Formula  Space group  Case  Theory  Remark  Result
first transition state in the aqueous cleavage of the Si-O bond of Si(OH)3-OSi(OH)3 (a cluster model of SiO2) by water (helped by NH4⁺)  -  3 further explicit waters, etchant at 1 mol/L, associative path; at this point: Si-O forms  ωB97M-V/SMD//B3LYP-D4  -  Si-O Wiberg bond order (bond to the leaving group) 0.69; intrinsic atomic orbital charge on the central Si 1.90 e; intrinsic atomic orbital charge on the leaving O -1.02 e; Si-O Wiberg bond order (forming bond) 0.27
gaseous SiMe2  -  name: dimethylsilicon  ωB97X-D3(BJ)  -  Hirshfeld charge on the Si atom 0.22 e; Hirshfeld charge on each methyl ligand -0.11 e
fragmentation of gaseous ZrCl(NH2)2⁺ to Zr(NH2)2⁺ and a neutral Cl atom  -  -  ωB97M-V//ωB97X-D3(BJ)  not checked against measurements  dissociation energy at 0 K 5.03 eV
Cu adatom on free-standing h-BN monolayer containing a four-atom nanopore (one N and its three nearest neighbours) with one H attached to each of its 6 rim atoms  -  -  HSE06+rVV10 on r²SCAN+rVV10 geometries  the same calculation in r2SCAN+rVV10 missed its lab check  binding energy (at its deepest site, against the free atom, positive if bound) 0.31 eV; energy relative to the free atom (at the transition state for passing through) 0.40 eV; energy relative to an adatom on the pristine sheet (at its deepest site) -0.05 eV; energy relative to an adatom on the pristine sheet (at the transition state for passing through) 0.66 eV
gas-phase dissociative ionization e⁻ + Ni(CO)2(CNMe) → Ni(CO)2⁺ + CNMe + 2 e⁻  -  CNMe: methyl isocyanide  ωB97M-V//ωB97X-D3(BJ)  not checked against measurements; far from the other functionals; the double hybrid and the other functionals disagree  thermochemical threshold energy at 0 K 8.65 eV
pristine surface of amorphous InGaZnO4  -  C atom (in C3H9Si; bonded to 3 H and Si; one of 3 alike) of reacted SiMe3Cl (split into C3H9Si (on O) and Cl (on Zn)), coverage 0.86 per nm²  r²SCAN ΔSCF on r²SCAN+rVV10 geometries  its lab check passed, but had no case like this; one small patch, and a learned potential made the glass; other products may be lower  core-level C 1s binding energy (from the vacuum level of the adsorbate-free surface, calibrated to one measured line) 290.22 eV
wurtzite AlN with In on 33.3% of the cation sites  -  (0001) film at +1% biaxial strain, one quasi-random Al32In16N48 cell, single domain  r2SCAN meta-GGA  not checked against measurements  piezoelectric constant e33 1.43 C/m²; piezoelectric constant e31 -0.51 C/m²; piezoelectric constant e15 -0.31 C/m²; piezoelectric constant e31,f of a clamped film -0.97 C/m²
protonolysis reaction RhH(CO)4(g) + N2H4(g) → Rh(NH2NH)(CO)4(g) + H2(g)  -  -  CCSD(T)//ωB97X-D3(BJ)  the same calculation in ωB97M-V missed its lab check on transition metals' reaction enthalpies; a species has a lower, rearranged form  reaction enthalpy at 298 K 91.5 kJ/mol
dissociation of adsorbed AlH3(N(CH3)3) into adsorbed AlH2(N(CH3)3) and an adsorbed H atom on the (111) surface of Ni  -  -  r²SCAN+rVV10//rev-vdW-DF2  this method puts whole depositions too far uphill  reaction energy (each species adsorbed separately) -0.17 eV
amorphous In-Ga-Zn oxide (In:Ga:Zn = 2:3:1)  -  24 In atoms, defect-free, quenched sample 2  r²SCAN with semicore states  such values missed their lab check, which had only other elements; a learned potential made the glass  mean size of the quadrupole coupling C_Q of ¹¹⁵In (over all) 208 MHz; mean size of the quadrupole coupling C_Q of ¹¹⁵In (over the 9 bonded to 5 O) 209 MHz; mean size of the quadrupole coupling C_Q of ¹¹⁵In (over the 14 bonded to 6 O) 206 MHz
low quartz (SiO2)  -  Tc replacing Si, in its lowest form at each charge  DD-r²SCAN  the spin is unsure; the supercell may bias an open shell's anisotropy; not checked against measurements  slope of the formation energy with tensile biaxial strain in the (001) plane (charge 0) -21 meV/%; slope of the formation energy with tensile strain under uniaxial stress along [100] (charge 0, minimum over orientations) -16 meV/%; slope of the formation energy with tensile strain under uniaxial stress along [100] (charge 0, maximum over orientations) 2 meV/%
CaPt5  P6/mmm  (11-20) top surface, current in that plane and perpendicular to [0001], single crystal with fully diffuse surfaces  r²SCAN + a Boltzmann size-effect model  not checked against measurements; its bulk resistivity comes from a calculation that missed its lab check  thin-film resistivity at 295 K (5 nm thick) 37.0 μΩ cm; thin-film resistivity at 295 K (10 nm thick) 28.6 μΩ cm; thin-film resistivity at 295 K (20 nm thick) 24.3 μΩ cm
two H trapped at one O vacancy in amorphous In–Ga–Zn–O with an In:Ga:Zn cation ratio of 1:3:6  -  mean over sites  HSE06 (relaxed in HSE06)  a learned potential made the glass; not checked against measurements; a larger cell would probably lower r2SCAN's barrier at some sites  lowest single-hop barrier (charge 0, from two H on metals to H2) 1.35 eV
SiO2:N on Si(001)  -  Si dangling bond (backed by three Si, a centre of the Pb family) near the interface, 1.0 Å into the Si from interface 1, total charge 0, reaction: Si• + H2 → Si-H + H  r²SCAN+rVV10  one path at one site in one model; the released atom ends up bonded, not free; the same calculation in HSE06 missed its lab check  forward barrier 0.24 eV; reverse barrier 0.26 eV; reaction energy (final less initial state) -0.02 eV
the gas-phase silylation IrH(CO)4 + SiH4 → Ir(SiH3)(CO)4 + H2  -  -  ωB97X-D3(BJ)  -  Ir-Si distance (new bond in the first product) 2.44 Å; Ir-Si Mayer bond order (new bond in the first product) 0.76; Hirshfeld charge on the Ir in the first product -0.03 e; H-H distance (new bond in the second product) 0.76 Å; H-H Mayer bond order (new bond in the second product) 1.00
clean C54-TiSi2(001) surface  -  RuO4 adsorbed, 1.57 nm² cell  rev-vdW-DF2//r²SCAN+rVV10  not checked against measurements; includes a rearrangement of the surface; the adsorbed molecule has a nearly broken bond; the slab has a lower form  molecular adsorption energy (negative if bound) -6.62 eV
Ta in place of one Si atom 2.5 Å below the Si-terminated tetragonal WSi2(112) surface  -  -  r²SCAN+rVV10 on rescaled rev-vdW-DF2 geometries  the same calculation in rev-vdW-DF2 missed its lab check on pure metals  substitution energy (Ta taken from solid Ta, Si returned to solid Si) 1.27 eV; segregation energy (from the like site 4.4 Å deep, negative if this site is favored) -0.36 eV
monoclinic HfO2  -  P replacing Hf, charge +1, P relaxed off the site, no free-carrier scattering, 1e20 defects/cm³, averaged over directions  PBEsol (partly with r²SCAN force constants) + T-matrix and Boltzmann transport  the same calculation in r2SCAN missed its lab check on dopants that give free carriers; the host's anharmonic force constants fit less well than usual  lattice thermal conductivity at 300 K (with only the defect's mass change) 12.3 W/(m K)
AlN (wurtzite), In content 8.33% of cation sites  -  stress-free, one quasi-random Al44In4N48 cell, lowest unconstrained path found for polarization reversal in 48 formula units  r²SCAN+rVV10  not checked against measurements  switching barrier 92.8 meV per formula unit
Mn segregated at the Σ5 (310)[001] symmetric tilt grain boundary in fcc Rh  -  substituting for Rh 2.3 Å from the boundary plane, one solute atom per 0.91 nm²  r2SCAN meta-GGA  this method missed its lab check  segregation energy from a substitutional site in bulk Rh (negative if bound) -0.06 eV
clean W(110)  -  HfCl4 adsorbed on a full inhibitor layer of butanoic acid (bound by nPrCOOH → C4H7O* + O* + ½ H2; 4.0 per nm²), 1.48 nm² cell, gas at 10 Pa  transition-state theory on r²SCAN+rVV10  not checked against measurements; with estimated vibrations  log10 of the equilibrium fractional coverage by the intact molecule, ignoring reactions (250 °C) -1.6
beta-Si3N4  -  C at an interstitial site, charge +3, Cs symmetry, local vibrational mode: the 2nd highest of 3  PBEsol at r²SCAN's lattice  -  harmonic wavenumber 1214 cm-1
Si2H6 adsorbed on Mo(321)  -  -  r²SCAN+rVV10//rev-vdW-DF2  the same calculation in rev-vdW-DF2 missed its lab check; some starts fell apart, so it may be short-lived  adsorption energy (negative if bound) -3.17 eV; formation energy (against SiH4(g) and H2(g)) -3.05 eV
amorphous In-Ga-Zn-O (In:Ga:Zn = 4:1:1)  -  O atom (bonded to 2 In and 2 Zn at 2.01 to 2.22 Å), defect-free, quenched sample 2  HSE06 on r²SCAN geometries  such values missed their lab check; a learned potential made the glass  quadrupole coupling C_Q of ¹⁷O -2.10 MHz
cubic diamond (C)  -  substitutional O, charge +1, 1 unpaired electron  r2SCAN meta-GGA  -  distance from O to C (the 3 nearest C) 1.55 Å; stretching force constant between O and C (the 3 nearest C) 1.2 eV/Å²; distance from O to C (the 4th nearest C) 2.09 Å; stretching force constant between O and C (the 4th nearest C) 5.7 eV/Å²
monoclinic Hf0.5Zr0.5O2 of space group P21/c doped with Ga at a 6.25% cation-site fraction and F at a 3.12% anion-site fraction  -  stress-free, one quasi-random Hf15Zr15Ga2O62F2 cell  r²SCAN+rVV10  -  mean Born effective charge of Ga 3.55 e; mean Born effective charge of Hf 5.14 e; mean Born effective charge of Zr 5.23 e; mean Born effective charge of O -2.57 e; mean Born effective charge of F -1.52 e
Si-terminated hexagonal MoSi2(10-11) with adsorbed CH3NH2  -  -  detailed balance with unit sticking on rev-vdW-DF2  this method missed its lab check on binding energies  log10 of the desorption rate constant in s⁻¹ (200 °C) 4.3; log10 of the desorption rate constant in s⁻¹ (300 °C) 6.5; log10 of the desorption rate constant in s⁻¹ (400 °C) 8.0
the aqueous oxidation of the Si-H bond of Si(SiH3)(PH2)(OH)-H (a cluster model of silicon with phosphorus) by HO2⁻  -  3 further explicit waters, etchant at 1 mol/L, multistep oxidation  ωB97M-V/SMD//B3LYP-D4  this method missed its lab check; probably too high, as this functional overestimates saddles with a long O-O bond  electronic energy of the second transition state relative to the separated reactants (H-O forms, Si-H breaks, O-O breaks and H transfer) -6.7 kJ/mol
bimolecular gas-phase O-transfer step from MoOCl4 + CO to MoCl4 + CO2  -  -  ωB97X-D3(BJ)  -  activation entropy at 298 K and 1 bar (from separated reactants, triplet path) -112.7 J/(mol K); zero-point contribution to the activation enthalpy (from separated reactants, triplet path) -0.6 kJ/mol
Al adatom layer on the (111) face of copper  -  0.9 nm² cell  rev-vdW-DF2  not checked against measurements  mean formation energy per adsorbate (1.1 per nm², against Al(s)) 0.22 eV; mean formation energy per adsorbate (13.3 per nm², against Al(s)) -0.36 eV; mean formation energy per adsorbate (15.5 per nm², against Al(s)) -0.27 eV; mean formation energy per adsorbate (17.7 per nm², against Al(s)) -0.18 eV
TiN  Fm-3m  nitrogen monovacancy at a (111) CTB (coherent twin boundary) centered on a cation layer  RPBE on r²SCAN geometries  not checked against measurements  segregation energy (on the site nearest the fault plane, negative if bound) -0.062 eV
GaAs  F-43m  Si on As's site at the Ga core of the 30° Shockley partial, Burgers vector 1/6⟨112⟩, line along ⟨110⟩, glide plane (111), core structure: glide set, with its core atoms paired along the line, one defect per 16.0 Å of line  r2SCAN meta-GGA  this method missed its lab check in Si; includes the potential of a charged line, which depends on the cell  binding energy to the dislocation (positive if they attract, charge -1) 0.01 eV